## Si5C3Ge2 (No. 8), neutral interstitial germanium, supercell of 30 atoms
PBE results
maximum displacement of a host atom from its unrelaxed position: 1.198 angstrom

## Hf2SnGeO8 (Immm)
PBE results
mh* (harmonic average over directions): 1.653 m₀

## ordered W0.5Mo0.5Si2 (No. 67), (110) surface, 5.9 Å thick
PET-OMat-S (machine-learned potential) results
E_surf: 2.40 J/m²

## GaRbF4 (No. 119), (100) surface, 14.8 Å thick
PBE results
remark: doubtful: it includes the strain energy of another functional's geometry
E_surf: 0.02 J/m²

## ReMoS2Te2 (No. 8)
PBE+D3(BJ) results
near-Fermi-level density of states (DOS, window half-width ≈ 0.2 eV): 0.415 states/eV per atom

## Ga5InTe6 (No. 8), freestanding sheet, thickness 1 layer
HSE06 results
calculated energy band gap: 2.03 eV

## Zn2PBr (R3m), sheet, 1 layer
PBE+D3(BJ) results
energy of cleavage: 0.30 J/m²

## Sr2HfTiO6 (I4/m), N substituting for O (6-fold site), 8.33% N
PBEsol results
net spin magnetization integrated over the cell: 1 Bohr magnetons
largest on-site spin moment: 0.451 Bohr magnetons

## Nb2C (P-3m1)
PET-MAD-S 1.6 (machine-learned potential) results
mean atomic volume: 14.2 Å³/atom

## LiSr3SbO6 (R-3c), Mn substituting for Li, 1 in 4
PBE results
a-axis lattice constant: 9.914 angstrom
c lattice constant: 11.41 angstrom
⟨d⟩ from the doped site to its 6 NNs: 2.300 angstrom
change in average atomic volume: 1.550 %

## ordered In0.5Ga0.5P0.5As0.5 (No. 21), -2.4% biaxial strain in the (110) plane, indexed on the ordered cell
PBE results
a-axis lattice constant: 5.696 angstrom
cell parameter along the b axis: 5.968 angstrom
c lattice constant: 11.46 angstrom

## ordered RbCaAs0.5Sb0.5 (No. 99), neutral calcium vacancy, 24-atom simulation cell, +1.5% equibiaxial strain parallel to (001)
PBEsol results
average outward relaxation of the first-neighbor shell around the defect: 0.122 angstrom
maximum displacement of a host atom from its unrelaxed position: 0.579 angstrom